{"formula": "ZrSi3O8", "sg": "P3m1, trigonal", "case": "lattice fixed to that of TiSi3O8", "xc": "revPBE", "calculated E_gap [eV]": 4.8}
{"formula": "BaPbSn2O6", "sg": "Amm2, orthorhombic", "case": "(001)-plane biaxial strain: -1.6%", "xc": "PET-OMat-S (machine-learned potential)", "atomic volume [Å³ per atom]": 14}
{"formula": "CdSiN2", "sg": "P-6m2", "case": "on the lattice of ZnSiN2", "xc": "DFT-PBEsol", "N(E) within ~0.2 eV of EF [states/eV per atom]": 0.416, "average vF [10⁵ m/s]": 4.204}
{"formula": "Zr3SiO8", "sg": "C2/m, monoclinic", "xc": "HSE06@PBE", "calculated smallest direct gap [eV]": 4.403}
{"formula": "Hf2S3Se", "case": "nanosheet", "xc": "r²SCAN+SOC", "VBM depth below vacuum [eV]": 6.3}
{"formula": "CsCl-type CaPd", "sg": "Pm-3m, cubic", "xc": "DFT-PBE", "ρ [g cm⁻³]": 5.500, "mean NN distance [Å]": 3.063, "unit cell dimension a [Å]": 3.537, "mean bond length between the Ca site and its 8 nearest neighbours [Å]": 3.063, "measured": "a = 3.518 Å (cP2)"}
{"formula": "Ni2GeSi", "sg": "Pmn2_1, orthorhombic", "case": "ε_[001] = +0.75%, uniaxial", "xc": "DFT-PBEsol", "N(E) within ~0.2 eV of EF [states/eV per atom]": 0.299, "strain-induced change in total energy [meV/atom]": 0.271, "stress along the uniaxial loading direction (positive for tension) [GPa]": 0.763}
{"formula": "Ge11C", "sg": "P3m1, trigonal", "case": "+1.6% equibiaxial strain in (0001), other strain components zero", "xc": "GFN1-xTB (tight binding)", "N(E) within ~0.4 eV of EF [states/eV per atom]": 0.151, "strain-induced change in total energy [meV/atom]": 6.683, "average in-plane stress (σxx + σyy)/2 (tensile > 0) [GPa]": 2.783}